With a fit to the RPA's screening (on r2SCAN's bands), we obtain for SrPb₃S₄ (space group P4/mmm) a screening parameter μ of 1.20 Å⁻¹.
With DFT-r2SCAN, we obtain for a CoNiSi₂(11-1) slab (space group P2₁/m) (no spin) a surface energy σ of 2.10 J m⁻².
With DFT-r2SCAN, we obtain for a neutral Cu vacancy in AgCuCdSiS4 (space group Pc) (Cu-rich) an energy of formation of 0.61 eV.
Calculations on neodymium tritelluride (space group Cmcm) with r2SCAN+rVV10 (remark: 4f moments left out) yield a net spin moment of 0.00 μ_B/atom.
Calculations on LaIr6Si4 (space group P-6m2) with DFT-r2SCAN yield a square root of the Fermi-surface average of v_F² of 3.70 10⁵ m/s, a plasma frequency ω_p along a of 2.31 eV, an ω_p,b of 2.31 eV and a plasma frequency along the c axis of 3.18 eV.
With DFT-r2SCAN, we obtain for a Ti₃ZnB₄(001) slab (space group Pmmm) a work function Φ of 4.20 eV.
Calculations on NaCu(SO₄)F (space group C2/c) with r2SCAN+U yield a net spin moment of 0.00 μ_B/atom.
With DFT-r2SCAN, we obtain for Y3GaO6 (space group Ia-3) a net spin moment of 0.00 μ_B/atom.
With the study of a defect (r2SCAN+rVV10, against HSE06's band edges), we obtain for a Zn interstitial defect (Znᵢ) in Bi₄GeSe₇ (space group P-3m1) a defect formation enthalpy at mid-gap E_F under the growth conditions most favourable to the defect of 0.49 eV and an energy to form the interstitial from its elemental reservoir at a mid-gap Fermi level of -0.69 eV.
Calculations on the (111) surface of cubic GeTe (space group Fm-3m) with r2SCAN+rVV10 yield a surface energy σ of 0.40 J m⁻².
Calculations on a Na-for-Sn substitution (NaSn) in β-tin(II) sulfide (space group Cmcm) with a hydrogen-like model (on r2SCAN+rVV10's band mass) (remark: a hydrogen-like estimate) yield an acceptor charge transition level (CTL) of the defect above E_V in DD-RSH-CAM of 0.00 eV and a min(E_T − E_V, E_C − E_T) for the deepest defect level in DD-RSH-CAM of 0.00 eV.
With r2SCAN+rVV10, we obtain for α-iron sesquioxide (space group R-3c) a net spin moment of 0.00 μ_B/atom. When Fe2O3 (R-3c) is measured, the saturation moment per atom is 0.002 μB (α (hematite), in a saturating field, along perpendicular to [111], weak ferromagnetic moment of canted antiferromagnet).
Calculations on AgIn5Te8 (space group P-42m) with G0W0 from r2SCAN (with r2SCAN's spin-orbit coupling added) yield a calculated lowest direct energy gap at the G0W0 level including spin–orbit interaction of 1.08 eV and a calculated difference between the direct and fundamental band gaps (G0W0+SOC) of 0.00 eV.
Calculations on a neutral Cu monovacancy (VCu) in LiCu₆Au₁₂ (space group R-3) (Cu-rich) with DFT-r2SCAN yield an energy of formation of 0.54 eV.
Calculations on inverse perovskite Ca₃TlN with DFT-r2SCAN yield a bulk modulus B of 53 GPa.
With DFT-PBEsol, we obtain for an o-Ni₄B₃(013) slab (no spin) a work function Φ of 5.21 eV.
Calculations on Ba₄Dy₂Cu₆NiO₁₅ (space group Amm2) with DFT-r2SCAN yield an atomic volume of 13.3 Å³ per atom.
Calculations on a CsPb₂I₅(310) slab (space group I4/mcm) with r2SCAN+rVV10 (remark: perhaps lowered by a distortion) yield a surface energy σ of 0.26 J m⁻².
With r2SCAN+U, we obtain for Lu24Cu7CoO48 (space group P-1) (remark: the magnetic order is undecided) a net spin moment of 0.03 μ_B/atom.
Calculations on monoclinic calcium gallate with DFT-r2SCAN yield a depth of the in-gap state of the self-trapped hole of 2.87 eV and a self-trapping energy E_ST of a hole of 1.221 eV.
With r2SCAN+rVV10, we obtain for a neutral Ga monovacancy (VGa) in ordered Ga₀.₂₅Al₀.₇₅Sb (space group P-43m) a total magnetic moment difference (cell with one vacancy minus perfect cell) of 0.00 μ_B.
Calculations on the (112) surface of KNa2CuO2 (space group I4mm) with r2SCAN+rVV10 (remark: may be polar) yield a surface energy σ of 0.70 J m⁻².
Calculations on LiHf₂Al₅ (space group Pbam) with DFT-r2SCAN yield a mean E_vac for a set of vacancies of 1.64 eV.
Calculations on a Ti₃Pd₅(001) slab (space group P4/mmm) with DFT-PBEsol yield a surface energy σ of 2.09 J m⁻².
With evGW0 from r2SCAN, we obtain for Ba₄In₂Te₂Se₅ (space group P4/mbm) an E_g^dir (evGW₀) of 3.33 eV.
With DFT-r2SCAN, we obtain for Mn₉Co₈NiAl₁₈ (space group C2/m) a largest local moment of 2.94 μ_B, a saturation magnetization of 0.59 T, a Fermi-level spin polarization magnitude of 12 % and a magnetic energy difference ΔE = E_other − E_FM (lowest-energy other order) of 44 meV per magnetic atom.
Calculations on Sn on Ga's site in Ga3AlO6 (space group P-1) with a hydrogen-like model (on r2SCAN's band mass) (remark: a hydrogen-like estimate) yield an E_C − E_D (HSE06) of 0.04 eV and a distance of the deepest charge transition level from the closer band edge, calculated with HSE06 of 0.04 eV.
With DFT-r2SCAN, we obtain for a PtSi₁₅B₈P₈(111) slab (space group C2) (remark: perhaps lowered by a distortion) a surface energy σ of 1.39 J m⁻².
Calculations on Mg₂Ni₃P (space group R-3m) with DFT-r2SCAN yield a calculated band gap of 0.00 eV.
With DFT-HSE06, we obtain for In₄Sn₃O₁₂ (space group P-1) an atomic volume of 12.1 Å³ per atom.
Calculations on Na₂CeMnO₄ (space group P2/m) with r2SCAN+U yield a largest local moment of 4.26 μ_B, a saturation magnetization of 0.00 T and a magnetic energy difference ΔE = E_other − E_FM (lowest-energy other order) of -2 meV per magnetic atom.
Calculations on CoAlSi (space group P21/m) with DFT-r2SCAN yield a bulk modulus B of 153 GPa.